Calculated properties

Task: estimate the DFT-r2SCAN result for a Pb_La center in rhombohedral lanthanum aluminium oxide (1 of 8 replaced).
Answer: net spin magnetisation per cell 0.999 μB and largest single-site spin moment (m_max) 0.198 μB

Task: estimate the DFT-r2SCAN result for Li17CoO18 [R3m, rhombohedral] (far configuration).
Answer: net spin magnetisation per cell 10 μB